Calculated properties

[r2SCAN meta-GGA] Ba₂CeO₆Pa (Fm3̄m): mass density = 6.79 g/cm3